When the band of the umbrella of CH3 bonded to Si (one mode per cell) at the reacting site after the step SiH3CH3(g) → SiH2CH3* + H* (at neighbouring atoms of two dimers in one row (bare Ge and bare Ge)) on clean Si(001)-2×1 (2.4 nm² cell) is calculated with rev-vdW-DF2 (remark: the product may have lower forms), the harmonic vibrational frequency is 1230 cm⁻¹.